DFT results

SevenNet-0 (machine-learned potential) gives KCO3 (potassium peroxydicarbonate) (space group R-3c, #167) a lowest Γ-point phonon frequency excluding acoustic modes (imaginary reported as negative) of 38.09 cm^-1. HISS gives HfMoGe (space group Pnma, #62) (biaxially strained by +0.5% in the (010) plane) a density of electronic states g(E) within roughly 0.4 eV on either side of the Fermi level of 0.300 states/eV per atom, an energy difference ΔE with respect to the unstrained lattice of 0.728 meV atom⁻¹ and a ⟨σ_∥⟩ (tension positive) of 1.443 GPa. HSE predicts that Ru8Ga (space group I4/mmm) (on the lattice of Cu8Ga) has a density of electronic states g(E) within roughly 0.2 eV on either side of the Fermi level of 0.506 states/eV per atom. LDA predicts that Hf4ZnC2S (space group P-6m2, #187) (constrained to the Hf4ZnN2S lattice) has a density of electronic states g(E) within roughly 0.2 eV on either side of the Fermi level of 0.523 states/eV per atom. HSE12s predicts that A15 vanadium-gallium (space group Pm-3n, #223) has a volume per atom of 13.2 A^3/atom. N12 gives Ga4P3As (space group P3m1) a calculated minimum direct band gap of 1.174 eV. HSE12 gives ordered Sn0.125Si0.875 (space group Pmm2, #25) (at 1 GPa) a calculated bandgap energy of 1.02 eV. HSE gives HgPbZn3S3Te2 (space group Cm, #8) a formation energy of -0.54 eV per atom.